Compound, Symmetry, Functional, Average distance from the Ta site to its 4 nearest neighbors [Å]
TaSi6CGe6, Cm, r²SCAN, 2.525